Computed values

r2SCAN+DMFT on the frontier bands at 600 K gives O3-NaTiO$_{2}$ (bands: r2scan, kelvin: 600) an instantaneous local magnetic moment along one axis from DMFT on the frontier bands of 1 Bohr magnetons.